rev-vdW-DF2 run on TiS2, Nb dopant on a Ti site in a sheet, site fraction 1/12 (remark: doubtful) finished: work function = 5.77 eV
BLYP run on Ag3Te2 (001) surface in No. 113, thickness t = 10.2 Å finished: work function = 4.75 eV
WC run on CdSnSe2 (110) surface in No. 123, thickness t = 11.6 Å finished: work function = 4.29 eV
hybrid DFT (HSE06) run on Mg4Pd5Au in P4/mmm, (110) surface, 4.5 Å film finished: work function = 4.15 eV